We ran MACE-MPA-0 (machine-learned potential) on NaHSe in R-3m, #166 and found that its average volume per atom is 20.3 Å^3/atom.

When AgHg2InTeSe3 in Cm, #8 is calculated with LC-ωPBE, the average volume per atom is 28.7 Å^3/atom.

We ran PET-MAD-S 1.6 (machine-learned potential) on Cr3Si-type Ta3Si and found that its average volume per atom is 16.6 Å^3/atom.

When TiCr2CN2 in P3m1, #156 is calculated with PBEsol, the average volume per atom is 8.5 Å^3/atom.

When ordered Cd0.8Zn0.2Se0.4Te0.6 in Imm2, #44 is calculated with LDA, the average volume per atom is 29.5 Å^3/atom.

We ran CHGNet 0.3.0 (machine-learned potential) on In2PbBr2I2 in C2/m (+1.6% biaxial strain in the (100) plane) and found that its average volume per atom is 40.1 Å^3/atom.

We ran HSE06 on hafnium titanium tin carbide (Hf2TiSnC4) in P3m1, #156 and found that its average volume per atom is 15.0 Å^3/atom.

When intermetallic Zr2Fe2Al in Immm, #71 (+3% uniaxial strain parallel to [100]) is calculated with SevenNet-l3i5 (machine-learned potential), the average volume per atom is 16.5 Å^3/atom.